{"formula": "CdS (cadmium monosulfide)", "sg": "P3₁21", "xc": "AM05", "calculated smallest direct gap [eV]": 0.998, "expt.": "CdS (P63mc): band gap 2.42 eV (bulk)"}
{"formula": "Ni₈In", "sg": "I4/mmm", "case": "spins alternating (001) planes", "xc": "r2SCAN", "calculated energy band gap [eV]": 0.00}